Calculated properties

[DFT (PBEsol)] TaScGe2Te2 (P4mm): a-axis lattice constant = 3.811 Å, c-axis length = 8.346 Å, density = 8.579 g/cc, average nearest-neighbor distance = 2.807 Å
[DFT (PBEsol)] ordered Ta0.25Nb0.75P (C2), under biaxial strain of -1.5% in the (010) plane: a-axis lattice constant = 4.621 Å, b-axis length = 11.45 Å, c-axis length = 4.621 Å, density = 7.927 g/cc, average nearest-neighbor distance = 2.501 Å, minimum distance from Nb to its nearest neighbors = 2.501 Å
[DFT (PBE)] NbBiNa2O6 (R-3), at p = 2 GPa: a-axis lattice constant = 5.620 Å, c-axis length = 13.89 Å, density = 5.821 g/cc, average nearest-neighbor distance = 2.068 Å, mean bond length between the Na site and its 3 nearest neighbours = 2.331 Å
[DFT (PBEsol)] Bi3Ni4Sb (P-6m2): a-axis lattice constant = 4.051 Å, c-axis length = 10.34 Å, density = 11.11 g/cc, average nearest-neighbor distance = 2.606 Å, minimum distance from Sb to its nearest neighbors = 2.643 Å, longest Sb bond length in the first coordination shell = 2.643 Å